{"compound": "the reaction Al(CH3)2Cl* → Al(CH3)Cl* + CH3* on Al/Ni-terminated NiAl(110) precovered with 7.5 CH3 per nm²", "system": "0.94 nm² cell", "method": "harmonic transition-state theory on r²SCAN+rVV10//rev-vdW-DF2", "remark": "the same calculation in rev-vdW-DF2 missed its lab check on clean surfaces' barriers; an adsorbed state may be short-lived; the layer has a lower arrangement that the search missed; the barrier may be far too high, as the path may not begin at the reactant's lowest pose; the saddle has no imaginary mode on a rigid slab; the layer rearranges into a higher form than its reference, and a lower one may exist; may be too fast, as any rise to the separated fragments isn't counted", "log10(kf/s⁻¹) at 200 °C": -1.4, "log10(kf/s⁻¹) at 300 °C": 0.5, "log10(kf/s⁻¹) at 400 °C": 1.8}
{"compound": "a bilayer of GaSe-type Ga2SeTe (Te-Ga-Ga-Se from the bottom) on SnSe2 sliding from AbC AbbA to AbC BccB stacking", "system": "sites lettered from the bottom, anions in capitals, strained to a common lattice", "method": "optB86b-vdW", "remark": "not checked against measurements; rough, as the gap is nearly or fully closed; sensitive to the choice of valence shells", "interlayer binding energy (in AbC AbbA stacking) [meV/Å²]": 20.96, "per-cell sliding energy barrier out of AbC AbbA stacking [meV per unit cell]": 24.81, "sliding energy barrier per unit area out of AbC AbbA stacking [meV Å⁻²]": 1.900, "sliding energy barrier per cell from AbC BccB stacking [meV per unit cell]": 16.89, "peak interlayer shear stress (out of AbC AbbA stacking) [MPa]": 403}
{"compound": "initially bare 4H-SiC(11-20), after adsorbing 3.7 S per nm²", "system": "reaction S(g) → S(surface), 1.07 nm² cell", "method": "rev-vdW-DF2//r²SCAN+rVV10", "remark": "r2SCAN+rVV10 missed its lab check on metals", "mean reaction energy between zero coverage and this coverage [eV]": -4.87}
{"compound": "baddeleyite (zirconium(IV) oxide)", "system": "Nb-for-Zr substitution next to a Ge-for-Zr substitution, charge 0, spin 1/2, about C1 symmetry, nucleus: Zr with 7 O at 2.05 to 2.28 Å, 3.65 Å from the atom with the most spin", "method": "r²SCAN on HSE06 geometries", "remark": "hardly checked against measurements for such a metal; this charge is never the stable one; the isotropic part lacks core polarization; in a test radical the isotropic part was over 25% off the all-electron value", "Zr-91 spin-dipolar hyperfine constant A_dip (A∥ = A_iso + 2A_dip) [MHz]": -1.40}
{"compound": "PFO(a) → PF(a) + O(a) on the Pt(111) facet", "method": "r²SCAN+rVV10//rev-vdW-DF2", "remark": "the same calculation in rev-vdW-DF2 missed its lab check", "activation energy (Ea) relative to the adsorbed reactant state [eV]": 1.97}
{"compound": "Si(100)-2×1 fully terminated by H–Si–Si–H dimers", "system": "reaction Si-H* + AlH3(NMe3) → Si-AlH2(NMe3)* + H2 (ligand exchange on a hydrogen-ended surface), in-plane supercell area of 1.18 nm²", "method": "transition-state theory on r²SCAN+rVV10", "remark": "not checked against measurements", "log10(kf/s⁻¹) at 100 °C starting from the adsorbed pre-reaction complex": -2.6, "log10(kf/s⁻¹) at 200 °C starting from the adsorbed pre-reaction complex": 0.6, "log10(kf/s⁻¹) at 300 °C starting from the adsorbed pre-reaction complex": 2.8, "log10(kf/s⁻¹) at 400 °C starting from the adsorbed pre-reaction complex": 4.3}
{"compound": "an adlayer of CH3 on Al-terminated D023-ZrAl3(110)", "system": "1.47 nm² cell", "method": "r²SCAN+rVV10//rev-vdW-DF2", "remark": "not checked against measurements; the surface itself rearranges; at best metastable in rev-vdW-DF2; may be far too high, as forms that rebuild the surface were set aside", "coverage-averaged adsorption energy at 12.2/nm², per adsorbate, negative when stable [eV]": -1.42}
{"compound": "In-Zn-O in the amorphous phase (In:Zn at. ratio 1:1)", "system": "hydroxyl's O at interstitial H (charge +1)", "method": "LAK with a full core hole on r²SCAN geometries", "remark": "such values missed their lab check; a learned potential made the glass; some sites aren't minima in HSE06; some sites include a lasting rearrangement of the glass", "6-site average of the K-edge NEXAFS centroid shift for O bonded to 1 In and 2 Zn, with respect to the same atom in the defect-free cell [eV]": 1.01, "mean change in the first moment of the O K-edge absorption spectrum of each atom on introducing the defect, over the 4 O atoms bonded to 3 Zn [eV]": 0.95}
{"compound": "ruthenium monoaluminide", "space_group": "Pm-3m, no. 221", "system": "Ir diffusion via vacancies, replacing aluminum, with an aluminum-site vacancy as its partner", "method": "RPBE on r²SCAN geometries", "remark": "the same calculation in r2SCAN missed its lab check; an upper bound; the vacancy wasn't relaxed in its final electronic state", "Ea for diffusion at constant cv [eV]": 2.76}
{"compound": "amorphous In-Ga-Zn oxide (In:Ga:Zn = 1:2:1)", "system": "O atom (bonded to 1 In, 1 Ga and 1 Zn; 3.12 Å from the defect) at interstitial H (charge -1; as H on metal; nearest metals Ga at 1.6 Å, Ga at 2.7 Å, Zn at 2.7 Å, Zn at 3.0 Å and Zn at 3.3 Å)", "method": "HSE06 on r²SCAN geometries", "remark": "such values missed their lab check; a learned potential made the glass; usually not the lowest form at this charge", "C_Q (e²qQ/h) of ¹⁷O [MHz]": 5.09}
{"compound": "wet-etch step in which aqueous OH⁻ breaks the Si-O bond of the SiO2 cluster model SiF3-OSi(OH)3", "system": "associative pathway, 6 additional explicit waters, etchant concentration 1 mol/L", "method": "PBE0-D3(BJ)/SMD//B3LYP-D4", "remark": "this method missed its lab check; in ωB97M-V/SMD it lies below a neighboring minimum, so is no barrier from that side", "Gibbs free energy of the fourth transition state (2 H transfers) relative to the separated reactants at 25 °C [kJ mol⁻¹]": -30.9, "ΔG(TS5) vs. separated reactants (H transfer, 25 °C) [kJ mol⁻¹]": -31.5}
{"compound": "In-Zn-O in the amorphous phase (In:Zn at. ratio 1:2)", "system": "O atom (bonded to 2 In and 2 Zn at 2.02 to 2.46 Å), pristine structure from quench run 5", "method": "r2SCAN", "remark": "such values missed their lab check; a learned potential made the glass", "C_Q (e²qQ/h) of ¹⁷O [MHz]": -2.30, "ηQ": 0.38}
{"compound": "pristine Cu(100)", "system": "F atom (bonded to 2 Cu of the surface; F-surface Cu 2.05 to 2.10 Å; one of 2 alike) of reacted SF6 (split into F3S (with no bond to the surface) and 3 × F (on Cu)), coverage = 0.99/nm2", "method": "RPBE ΔSCF on r²SCAN+rVV10 geometries", "remark": "not checked against measurements; other products may be lower", "F 1s binding energy shift relative to F bonded to S in gas-phase SF6 (work function of the adsorbate-free surface added) [eV]": -6.66}
{"compound": "amorphous GeSe", "system": "reaction Ge-Ge + H2O → Ge-OH + H-Ge of one molecule with one Ge-Ge bond, at one 2.47 Å bond picked as typical, with the attacked Ge bonded to 2 Se and 2 Ge, and the leaving Ge to 2 Se and 2 Ge at angles of 91°, 102° and 151° to the bond, in the product", "method": "r²SCAN+rVV10", "remark": "a learned potential made the glass", "attacked germanium to leaving germanium distance [angstrom]": 3.46, "distance of the molecule's oxygen atom from the attacked germanium atom [angstrom]": 1.82, "O(molecule)–H(transferred) distance [angstrom]": 2.40, "r(leaving Ge···transferred H) [angstrom]": 1.53}
{"compound": "In-Ga-O in the amorphous phase (In:Ga at. ratio 1:1)", "system": "O atom (bonded to 1 In and 2 Ga; to 2 In and 1 Ga without the defect; 1.44 Å from the defect) at an O vacancy (charge +2; the missing O was bonded to 1 In and 2 Ga; nearest metals Ga at 1.9 Å, Ga at 2.1 Å, In at 2.4 Å, In at 3.4 Å and In at 3.6 Å)", "method": "r2SCAN", "remark": "such values missed their lab check; a learned potential made the glass", "C_Q (e²qQ/h) of ¹⁷O [MHz]": 5.35, "ηQ": 0.26}
{"compound": "amorphous HfO2 on an amorphous InGaZnO4 substrate", "system": "Sn on Ga's site (charge +1; 3.3 Å into the amorphous InGaZnO4 from the interface; nearest its centre are Sn at 0.0 Å, O at 2.0 Å and O at 2.0 Å) in a stack", "method": "PBEsol on HSE06 geometries", "remark": "atoms' shifts narrowly missed their lab check; one small model of the interface; includes a wider rearrangement of the stack", "initial-state In 3d binding energy shift due to the defect, for a single atom 3.7 Å from the defect centre [eV]": 0.11, "initial-state Zn 2p binding energy shift due to the defect, for a single atom 3.7 Å from the defect centre [eV]": 0.33, "initial-state Ga 2p binding energy shift due to the defect, for a single atom 3.7 Å from the defect centre [eV]": -0.02, "initial-state O 1s binding energy shift due to the defect, for a single atom 3.7 Å from the defect centre [eV]": 0.31}
{"compound": "bimolecular gas-phase insertion step SiF2 + VOCl3 → VO(SiClF2)Cl2", "method": "PW6B95-D3(BJ)//ωB97X-D3(BJ)", "remark": "the same calculation in ωB97M-V missed its lab check on transition metals' reaction enthalpies; a species has a lower, rearranged form", "reaction enthalpy ΔHr (298 K) [kJ mol⁻¹]": -116.2}
{"compound": "zinc-blende GaAs", "space_group": "F-43m", "system": "Sn on As's site, charge 0, spin 1/2, about C1 symmetry", "method": "r²SCAN on HSE06 geometries", "remark": "probably depends on the cell's size; sensitive to the k-mesh", "combined contribution of all arsenic atoms to the net spin magnetisation [electrons]": 0.56, "combined contribution of all gallium atoms to the net spin magnetisation [electrons]": 0.26, "combined contribution of all tin atoms to the net spin magnetisation [electrons]": 0.18}
{"compound": "surface-hydroxylated α-Al2O3(0001) with bridge-bonded OH at an areal density of 15.3 nm⁻²", "system": "band of the bend of CH bonded to two C and Ru (mixed with the bend of OH bonded to two Al; the 5th highest in wavenumber of 5 such; 6 modes per cell) at the reacting site after the step O-H* + RuCp2 → O-Ru(C5H5)* + CpH, in-plane cell area of 1.4 nm²", "method": "rev-vdW-DF2", "remark": "such values missed their lab check in r2SCAN+rVV10; the product may have lower forms", "intensity-weighted harmonic frequency ΣI_iω_i/ΣI_i [cm-1]": 796}
{"compound": "bare Mo(110)", "system": "band of the symmetric Mo-F stretch of F bonded to three Mo (2 modes per cell) at the reacting site before the step WF4* → WF3* + F* (earlier: WF6 dissociates at its bond to F, then the fragment gives F to the face), 1.1 nm² cell", "method": "r²SCAN+rVV10", "⟨d⟩ of the stretching bonds [angstrom]": 2.177, "longitudinal interatomic force constant (Cartesian IFC) of the bond [eV/Å²]": 5.9}
{"compound": "bare θ-TaN(0001), ending in Ta", "system": "O atom (bonded to 3 Ta of the surface; one of 2 alike) of reacted MoO2Cl2 (split into ClMo (on Ta), 2 × O (on Ta) and Cl (on Ta)), coverage 1.12 per nm²", "method": "r²SCAN on r²SCAN+rVV10 geometries", "remark": "the surface is metastable, as it has a lower form; other products may be lower", "ground-state q_Bader(O) [e]": -1.20, "atoms-in-molecules (AIM) charge on O with the core vacancy present and its charge counted [e]": -0.78, "Bader electrons gained by the adsorbate upon core-hole creation (overestimates the charge transfer)": 0.65}
{"compound": "wolfram", "space_group": "Im-3m, no. 229", "system": "randomly distributed I_W substitutional defects, 6.0 defects per 100 lattice sites", "method": "PBEsol", "minimum I–I nearest-neighbor distance [angstrom]": 3.03, "d_min(I–W) [angstrom]": 2.58, "minimum W–W nearest-neighbor distance [angstrom]": 2.62}
{"compound": "dissociative electron attachment to gas-phase GeF4(NH3) yielding F⁻ and GeF3(NH3)", "method": "CCSD(T)//ωB97X-D3(BJ)", "remark": "not checked against measurements", "thermochemical onset at 0 K [eV]": 2.18}
{"compound": "reaction Ni(CH2CHCH2)(Cp)* + H* → Ni(Cp)* + CH3CHCH2* on Ni/Si-terminated NiSi(111) precovered with 2.6 H per nm²", "system": "in-plane cell area 1.16 nm²", "method": "harmonic transition-state theory on optB88-vdW//rev-vdW-DF2", "remark": "the same calculation in rev-vdW-DF2 missed its lab check on clean surfaces' barriers; the layer rearranges into a higher form than its reference, and a lower one may exist; the path may rise further; only an estimate, as no saddle converged; may be too fast, as any rise to the separated fragments isn't counted", "log10(kf/s⁻¹) at 200 °C, per site at unit coverages": 6.1, "log10(kf/s⁻¹) at 300 °C, per site at unit coverages": 7.2, "log10(kf/s⁻¹) at 400 °C, per site at unit coverages": 7.9}
{"compound": "amorphous Ga-Zn oxide (Ga:Zn = 5:1)", "system": "Ga atom (bonded to 4 O at 1.79 to 1.88 Å) (the higher in coupling of 2 such), defect-free, quenched sample 8", "method": "HSE06 on r²SCAN geometries", "remark": "such values missed their lab check; a learned potential made the glass", "NQCC C_Q for Ga-71 [MHz]": -19.1}
{"compound": "(001)-oriented polar orthorhombic ZrO2 (space group Pca2_1) between short-circuited (110)-oriented tungsten electrodes", "system": "8 cation planes thick, bcc W strained to fit the film, abrupt single-domain model, polarization counted from cubic fluorite, with 1/2 O removed and 1/2 N added for each outermost cation at its top interface, at the top electrode", "method": "TASK on r²SCAN+rVV10 geometries", "remark": "the same calculation in r2SCAN+rVV10 missed its lab check; includes any change in the interface's bonding", "change in the interfacial barrier EC − EF on ferroelectric switching (P away from minus toward the electrode) [eV]": 0.14}
{"compound": "In-Ga-O in the amorphous phase (In:Ga at. ratio 1:2)", "system": "Ga atom (bonded to 4 O; 2.45 Å from the defect) at interstitial H (charge -1; as a hydroxyl; nearest metals Ga at 2.3 Å, Ga at 2.5 Å, Ga at 2.5 Å, Ga at 2.6 Å and In at 3.0 Å)", "method": "r2SCAN", "remark": "such values missed their lab check; a learned potential made the glass; metals trap two of the electrons, and in HSE06 such forms are almost never as stable as charge +1; includes a lasting rearrangement of the glass; the sign means little, as η is near 1", "NQCC C_Q for Ga-71 [MHz]": 24.4, "ηQ": 0.93}
{"compound": "initially bare InP(110), after adsorbing 2.7 I per nm²", "system": "reaction 1/2 I2(g) → I(surface), 1.47 nm² cell", "method": "HSE06//r²SCAN+rVV10", "remark": "r2SCAN+rVV10 missed its lab check on metals; a rebuilt layer, which a real surface needn't reach", "mean reaction energy between zero coverage and this coverage [eV]": -1.17, "mean differential reaction energy over the coverage step from 1.4 per nm² to this coverage [eV]": -1.42}
{"compound": "amorphous InGaZnO_x (In/Ga/Zn molar ratio 2/1/3)", "system": "O atom (bonded to 4 Zn; 2.51 Å from the defect) at an O vacancy holding one H (charge -1; as H on metal; the missing O was bonded to 2 In and 2 Zn; nearest metals In at 1.4 Å, In at 2.3 Å, Zn at 2.4 Å, Zn at 3.1 Å and Zn at 3.1 Å)", "method": "LAK on r²SCAN geometries", "remark": "such values missed their lab check; a learned potential made the glass; it may ionize in a larger cell; metals trap two of the electrons, and in HSE06 such forms are almost never as stable as charge +1; the sign means little, as η is near 1", "C_Q (e²qQ/h) of ¹⁷O [MHz]": -1.23}
{"compound": "aluminium nitride", "system": "Zn-for-Al substitution next to a Zn-for-Al substitution, global-minimum configuration found for each charge state", "method": "DD-r²SCAN", "remark": "the spin is unsure; not checked against measurements", "lowest of the three principal elastic dipole components, charge +1, Fermi level pinned to the VBM (positive = lattice dilation) [eV]": 6.0, "intermediate principal value of the force dipole tensor (elastic dipole, positive for dilation of the crystal) in the +1 charge state, EF at the valence band top [eV]": 12.7, "largest principal elastic dipole component, q = +1, Fermi level referenced to and set at the VBM (positive sign for lattice dilation) [eV]": 15.0}
{"compound": "pristine Nb(110)", "system": "ordered monolayer of the phosphonic acid C6H7O3P (R-PO(OH)2 → RPO3H* + ½ H2, R = phenyl), packing density 4.34 molecules/nm², 2 per supercell", "method": "rev-vdW-DF2", "remark": "this kind of calculation missed its lab check", "monolayer thickness (top atom of the uncoated surface to top atom of the molecules, excluding H) [angstrom]": 7.1}
{"compound": "the gas-phase abstraction SiH(CH3)3 + Cl → Si(CH3)3 + HCl", "method": "r²SCAN-D4//ωB97X-D3(BJ)", "remark": "the same calculation in ωB97M-V missed its lab check on activation energies; the saddle lies below the separated products", "Δ‡H at 298 K (doublet PES, referenced to separated reactants) [kJ mol⁻¹]": -90.8}